Formula  Symmetry  Case  Method  Remark  Result
Mn2FeCo7  P1, No. 1  -  PBEsol  -  net moment 1.9 μB per atom
Rh2Pd7  P-31m, No. 162  (10-10) slab, 8.2 Å thick film  HSE06  doubtful: it includes the strain energy of another functional's geometry  surface energy 1.7 J/m²
Sc5AsSe4  Immm, No. 71  -  PBEsol  -  bulk modulus 91 GPa
CaY2As2  P4/mbm, No. 127  (101) slab, 10.5 Å thick film  HLE17  -  work function 3.5 eV
Pd3Te4  C2/m  I substituting for Te (4-fold site), 1 in 16  HSE06  -  density of states within about 0.4 eV of the Fermi level 0.427 states/eV per atom
Ta2WN3  P-6m2, No. 187  neutral V(N) (next to 6 Ta), pure-element reservoirs, 24-atom supercell  r²SCAN  -  defect formation energy 4.1 eV
La6NiSn2  Fm-3m, No. 225  (111) slab, 5.9 Å thick film  r²SCAN  -  mean distance to the nearest neighbour 2.856 Å; distance between the film's outermost nuclei 2.896 Å; shortest distance between two atoms 2.710 Å
two-layer pseudowollastonite (CaSiO3)  -  Nb(Si) (site 1 of 2), 1/6 substitution  PBEsol  -  net spin moment of the cell 1 μB
Nb3MoAl2C2  P3m1, No. 156  (11-20) slab, 7.7 Å thick film  HSE06  -  density of states within about 0.2 eV of the Fermi level 0.317 states/eV per atom
MoCoGa  I4mm, No. 107  neutral V(Ga), calculated in a cell of 27 atoms  PBEsol  -  density of states within about 0.4 eV of the Fermi level 0.672 states/eV per atom; largest spin moment on one atom 0.000 μB
Sr2CaAu  Pnma, No. 62  (010) slab, 10.3 Å thick film  HSE12s  -  density of states within about 0.2 eV of the Fermi level 0.796 states/eV per atom
Sn3O4  P21/c  Pt substituting for Sn (6-fold site), 1 in 12  LDA  doubtful: it includes the strain energy of another functional's geometry  substitution energy 3.7 eV
AgAlSSe  I212121, No. 24  Ga(Al), 1/8 substitution  r2SCAN+D3(BJ)  -  substitution energy 0.9 eV
Ag8In  I4/mmm, No. 139  (001) slab, 8.3 Å thick film  mBEEF  -  density of states within about 0.2 eV of the Fermi level 0.344 states/eV per atom
orthorhombic SiSe2  Ibam  Li substituting for Si, 1 in 12  r2SCAN+rVV10  doubtful: it includes the strain energy of another functional's geometry  substitution energy 2.4 eV
Ag5Al4  I4/mmm, No. 139  (100) slab, 8.7 Å thick film  HISS  -  computed band gap 0.0 eV